{"formula": "rutile TiO2", "sg": "P42/mnm", "case": "interstitial H next to interstitial H, charge 0, spin 1, about C1 symmetry, nucleus: Ti with 6 O at 1.99 to 2.04 Å, 7.49 Å from the atom with the most spin", "xc": "DFT-HSE06", "remark": "hardly checked against measurements for such a metal; much of the isotropic part may be the PAW potential's error; the orbital term is left out, and may be large", "isotropic ⁴⁷Ti hyperfine coupling a [MHz]": 14.7}